DFT results

CaC2O4 (Pmna) / DFT (r2SCAN) / position of the hole polaron level relative to the valence band edge: 3.25 eV / E_ST(h⁺): 1.29 eV
monoclinic TiSi₅O₁₂ (#5) / DFT (r2SCAN) / position of the hole polaron level relative to the valence band edge: 1.89 eV / E_ST(h⁺): 0.70 eV
cubic BaI₂ (#225) / DFT (r2SCAN) / position of the hole polaron level relative to the valence band edge: 1.89 eV / E_ST(h⁺): 0.44 eV
triclinic K₅LiIn₂NHS₅ (#2) / r2SCAN+rVV10 / position of the hole polaron level relative to the valence band edge: 1.63 eV / E_ST(h⁺): 0.74 eV
orthorhombic Sc₃O₄F (#62) / DFT (r2SCAN) / position of the hole polaron level relative to the valence band edge: 2.06 eV / E_ST(h⁺): 0.80 eV
triclinic CaSn₃F₁₂ (#1) / DFT (r2SCAN) / position of the hole polaron level relative to the valence band edge: 2.93 eV / E_ST(h⁺): 1.45 eV
tetragonal Al₃F₁₁ (#141) / DFT (r2SCAN) / position of the hole polaron level relative to the valence band edge: 1.91 eV / E_ST(h⁺): 0.91 eV
tetragonal Mg₁₅ZnS₁₆ (#111) / DFT (r2SCAN) / position of the hole polaron level relative to the valence band edge: 0.73 eV / E_ST(h⁺): 0.14 eV
CdI2-type SiS₂ / r2SCAN+rVV10 / position of the hole polaron level relative to the valence band edge: 0.78 eV / E_ST(h⁺): 0.20 eV
orthorhombic CsRbC₂O₄ (#62) / r2SCAN+rVV10 / position of the hole polaron level relative to the valence band edge: 3.11 eV / E_ST(h⁺): 1.25 eV